RuNi (space group R-3m, #166), neutral interstitial boron atom (B(i)), 32-atom cell, Ni-rich growth conditions by r2SCAN → formation energy -0.30 eV
CoNiSi4 (space group R-3m, #166), neutral vacancy on the cobalt sublattice (VCo), 24-atom simulation cell, with respect to the elemental phases by r2SCAN → formation energy 3.08 eV
Ga2AlAsSb2 (space group P3m1, #156), neutral aluminum on the arsenic site (AlAs), 24-atom simulation cell, with respect to the elemental phases by PET-OMat-S (machine-learned potential) → formation energy 1.88 eV
Mg4ZnO5 (space group I4/m), neutral Mg vacancy, 40-atom cell, from the pure elements by PBEsol → formation energy 7.74 eV
BAs, neutral vacancy on the boron sublattice (VB) in a sheet, 32-atom cell, B-rich growth conditions by r2SCAN → formation energy 2.95 eV
BeMg2S2Se (space group P3m1, #156), neutral magnesium on the beryllium site (MgBe), 24-atom simulation cell, with respect to the elemental phases by revPBE (remark: doubtful: it includes the strain energy of another functional's geometry) → formation energy -1.20 eV
W2S3Se (space group P3m1, #156), neutral vacancy on the sulfur sublattice (VS) (site 3 of 3), 24-atom simulation cell, with respect to the elemental phases by vdW-DF2 (remark: doubtful: it includes the strain energy of another functional's geometry) → formation energy 2.49 eV
Sn2S3Te (space group P3m1, #156), neutral vacancy on the sulfur sublattice (VS) (site 3 of 3), 24-atom simulation cell, with respect to the elemental phases by PET-OMAD-S (machine-learned potential) (remark: doubtful: it includes the strain energy of another functional's geometry) → formation energy 1.56 eV
YGaO3 (space group R32, #155), neutral vacancy on the oxygen sublattice (VO) (next to 2 Ga and 2 Y), 40-atom simulation cell, with respect to the elemental phases by r2SCAN → formation energy 5.95 eV
Zn4S3Se (space group P3m1, #156), neutral vacancy on the sulfur sublattice (VS) (site 1 of 3), 32-atom simulation cell, with respect to the elemental phases by r2SCAN → formation energy 4.31 eV
alpha-Al2O3, neutral interstitial oxygen (O(i)), 40-atom cell, O-rich growth conditions by LAK (remark: doubtful: it includes the strain energy of another functional's geometry) → formation energy 3.97 eV
HfMoN2 (space group P3m1, #156), neutral vacancy on the nitrogen sublattice (VN), 36-atom simulation cell, with respect to the elemental phases by r2SCAN+SOC (remark: doubtful: it includes the strain energy of another functional's geometry) → formation energy 0.85 eV
YLaSb2Te2 (space group P4mm, #99), neutral interstitial tellurium (Te(i)), 24-atom simulation cell, with respect to the elemental phases by PBE (remark: doubtful: it includes the strain energy of another functional's geometry) → formation energy 4.47 eV
Cd2SSe (space group P3m1, #156), neutral selenium on the sulfur site (SeS), 36-atom simulation cell, with respect to the elemental phases by revPBE+D3 (remark: doubtful: it includes the strain energy of another functional's geometry) → formation energy 0.48 eV
NiCuAl (space group P3m1), neutral N interstitial, 27-atom cell, from the pure elements by MACE-MPA-0 (machine-learned potential) → formation energy 0.58 eV
MgZnO2 (space group R-3m, #166), neutral magnesium on the zinc site (MgZn), 28-atom simulation cell, with respect to the elemental phases by MACE-MPA-0 (machine-learned potential) → formation energy -2.84 eV
CsSi (space group Cmcm, #63), neutral interstitial nitrogen atom (N(i)), 36-atom cell, Cs-rich growth conditions by optB88-vdW (remark: doubtful: it includes the strain energy of another functional's geometry) → formation energy -0.55 eV
diamond cubic Si (space group Fd-3m, #227), neutral interstitial copper atom (Cu(i)), 54-atom simulation cell, with respect to the elemental phases by PBEsol → formation energy 1.23 eV
Mo2S3Se (space group P3m1, #156), neutral interstitial molybdenum (Mo(i)), 24-atom simulation cell, with respect to the elemental phases by PBEsol (remark: doubtful: it includes the strain energy of another functional's geometry) → formation energy 2.58 eV
W2RuIrO8 (space group Cmm2), neutral O vacancy (site 1 of 4), 24-atom cell, from the pure elements by r2SCAN+rVV10 (remark: doubtful: it includes the strain energy of another functional's geometry) → formation energy 3.78 eV
Ba2ZrTiO6 (space group Cm, #8), neutral vacancy on the oxygen sublattice (VO) (next to 1 Ti), 30-atom simulation cell, with respect to the elemental phases by PBEsol → formation energy 5.56 eV
Ge2SiN4 (space group Cc, #9), neutral vacancy on the nitrogen sublattice (VN) (site 4 of 4), 28-atom simulation cell, with respect to the elemental phases by LDA (remark: doubtful: it includes the strain energy of another functional's geometry) → formation energy 3.36 eV
NbFeSb (space group F-43m, #216), neutral antimony on the niobium site (SbNb), 24-atom simulation cell, with respect to the elemental phases by r2SCAN → formation energy 1.94 eV
TaWCN (space group Pmm2, #25), neutral vacancy on the nitrogen sublattice (VN), 32-atom simulation cell, with respect to the elemental phases by PBE → formation energy 3.86 eV
zinc-blende HfC, neutral interstitial copper atom (Cu(i)), 32-atom cell, Hf-rich growth conditions by r2SCAN → formation energy -0.39 eV
rock-salt TiN (space group Fm-3m, #225), neutral vacancy on the titanium sublattice (VTi), 32-atom cell, N-rich growth conditions by r2SCAN (remark: doubtful: it includes the strain energy of another functional's geometry) → formation energy -0.73 eV
ScSbSeTe2, neutral antimony on the scandium site (SbSc) in a sheet, 35-atom simulation cell, with respect to the elemental phases by SevenNet-l3i5 (machine-learned potential) → formation energy 2.57 eV
Ga2S2Te (space group I41md), neutral Ga vacancy, 30-atom cell, from the pure elements by PBE+D3(BJ) (remark: doubtful: it includes the strain energy of another functional's geometry) → formation energy 2.92 eV
Zn2SeS (space group P3m1), neutral S-on-Se antisite (site 1 of 2), 32-atom cell, from the pure elements by PBEsol → formation energy -0.34 eV
WGe2 (space group I4/mmm, #139), neutral interstitial hydrogen atom (H(i)), 27-atom cell, Ge-rich growth conditions by PBE (remark: doubtful: it includes the strain energy of another functional's geometry) → formation energy 1.31 eV
Bi2Sb4Se2Te7 (space group P1), neutral Te vacancy (site 2 of 7), 30-atom cell, from the pure elements by PBE+D3 (remark: doubtful: it includes the strain energy of another functional's geometry) → formation energy 1.44 eV
CuTaO3 (space group Cmcm, #63), neutral vacancy on the oxygen sublattice (VO) (3-fold site), 30-atom simulation cell, with respect to the elemental phases by PBEsol (remark: doubtful: it includes the strain energy of another functional's geometry) → formation energy 4.17 eV